Computed values

HSE06 hybrid DFT predicts that Tc at the Ga position in β-gallium sesquioxide (on the Ga site with 6 O neighbours at a mean 2.00 Å, net spin 3 μB at charge +1 and 2 μB at charge 0) (remark: the host also self-traps holes; such barriers missed their lab check, and real ones can be far lower) has a classical hole capture barrier at charge 0 from the configuration coordinate diagram of 2.27 eV and a Marcus barrier for valence-band hole capture by the 0 charge state of 2.16 eV.
r2SCAN meta-GGA gives Zn at the Ru(0001)/TiN(111) coincidence interface with N-terminated TiN (solute at the most compressed of the Ru sites, 1.01 nm² of interface per solute, matching 16:13 surface unit cells, rotated 13.9°, TiN at 0.3% and 0.3% strain) (remark: not checked against measurements; an idealized interface, with no sites tried inside the TiN) a solute segregation energy, referenced to a substitutional site in bulk Ru (negative values favour segregation) of -0.65 eV.